First-principles data

niobium oxyphosphate (Cc)
functional: r2SCAN
electron effective mass along [010]: 1.4 m0
electron m* at 13° relative to the a axis: 2.1 m0
electron effective mass in a direction tilted 13 degrees from the perpendicular to the ab plane: 4.6 m0

C9H13Cl2NO2 (P21)
functional: r²SCAN+rVV10
electron effective mass along [010]: 2.5 m0
electron effective mass along a: 7.0 m0

Ba2NpO4 (I4/mmm)
functional: r2SCAN
effective mass of conduction electrons within the a–b plane: 1.2 m0
effective mass of electrons along the crystallographic c axis: 1.2 m0

KVHSe2O7 (P21/m)
functional: r²SCAN+U
electron effective mass along a: 2.1 m0
electron effective mass along [010]: 43 m0

CaBe2N2 (I4/mcm)
functional: r2SCAN
effective mass of conduction electrons within the a–b plane: 0.74 m0
effective mass of electrons along the crystallographic c axis: 0.34 m0

Cs3Sc3TiS8 (R-3m)
functional: r²SCAN+rVV10
effective mass of conduction electrons within the a–b plane: 1.1 m0
effective mass of electrons along the crystallographic c axis: 1.5 m0

Ca2CrHfO6 (P21/c)
functional: r²SCAN+U
electron mass in a direction 19° away from the perpendicular to the b–c plane: 6.1 m0
electron effective mass at 19° from the c axis: 14 m0
electron effective mass along [010]: 15 m0

C13H15ClMoO3 (P-1)
functional: r²SCAN+rVV10
electron m* at 8° relative to the a axis: 12 m0
electron effective mass at 13° from the c axis: 26 m0

Cu3TaTeSe3 (R3m)
functional: r2SCAN
effective mass of conduction electrons within the a–b plane: 1.1 m0
effective mass of electrons along the crystallographic c axis: 1.1 m0

Tb2Co(SO4)2(TeO3)2 (P-1)
functional: r²SCAN+U
electron effective mass along a: 20 m0

KTlCO3 (C2/c)
functional: r2SCAN
electron effective mass at 14° from the c axis: 0.41 m0
electron mass in a direction 14° away from the perpendicular to the b–c plane: 1.0 m0
electron effective mass along [010]: 2.8 m0

Bi2CuAlS5 (Cmc21)
functional: r2SCAN
effective mass of electrons along the crystallographic c axis: 0.79 m0
electron effective mass along [010]: 0.90 m0
electron effective mass along a: 1.1 m0